Calculated properties

| Compound | Symmetry | Case | Theory | Remark | Result |
|---|---|---|---|---|---|
| orthorhombic HfSi | Pnma | (201) surface plane, outer planes as cut: Hf/HfSi/Si/Si at depths of 0.0/0.6/1.2/1.5 Å, axes: 6.9 × 3.8 × 5.2 Å | RPBE//rev-vdW-DF2 | not checked against measurements | surface energy γ 2.11 J/m^2 |
| H interstitial near the amorphous Al$_2$O$_3$/amorphous InGa$_3$Zn$_2$O$_8$ interface | - | 1.3 Å into the amorphous InGa3Zn2O8 from interface 2, bonded to 1 O at charge +1, bonded to 1 Ga + 1 In at charge -1 | TASK | one site in one model; not converged with the cell's size; its depth differs with its charge; the same calculation in HSE06 missed its lab check | Hubbard U of the defect level, U_eff, with q = 0 as the middle charge state -3.64 eV |
| interstitial Mg in amorphous Si$_3$N$_4$ | - | charge 0, mean over cells | r²SCAN | a learned potential made the glass | total magnetic moment at the transition state of migration 0 μB; nearest-neighbor distance of Mg at the transition state of migration 1.96 angstrom; strain energy of the glass at the transition state of migration 5.66 eV |
| pair of neutral Na and Se atoms in vacuum | - | lowest electronic state found, relative to the separate atoms | scalar-relativistic ωB97M-V | not checked against measurements | pair potential V(r) at r = 1.8 Å 1.425 eV; pair potential V(r) at r = 2 Å -0.587 eV; pair potential V(r) at r = 2.2 Å -1.805 eV |